DFT results

With harmonic transition-state theory on optB88-vdW//rev-vdW-DF2, we obtain for the decomposition of surface-bound CH₃C(CH₂)CHC(CH₃)CH₂O to surface-bound CH₃C(CH)CHC(CH₃)CH₂O and hydrogen adatom on Ru(0001) (remark: the same calculation in rev-vdW-DF2 missed its lab check on barriers) a log10 of the forward rate constant in s⁻¹ at 200 °C of 10.0, a log10 of the forward rate constant in s⁻¹ at 300 °C of 10.6, a log10 of the forward rate constant in s⁻¹ at 400 °C of 11.1 and a base-10 logarithm of the per-site reverse rate constant in s⁻¹ at 300 °C and unit coverages of 5.6.

Calculations on the reaction Mo(PhEt)* → Mo* + PhEt* on Mo(321) (PhEt: ethylbenzene) with harmonic transition-state theory on optB88-vdW//rev-vdW-DF2 (remark: the same calculation in rev-vdW-DF2 missed its lab check on barriers; the barrier may be too low, as DFT didn't follow the whole path) yield a log10 of the forward rate constant in s⁻¹ at 200 °C of 4.5, a log10 of the forward rate constant in s⁻¹ at 300 °C of 6.1, a log10 of the forward rate constant in s⁻¹ at 400 °C of 7.2 and a base-10 logarithm of the per-site reverse rate constant in s⁻¹ at 300 °C and unit coverages of 6.9.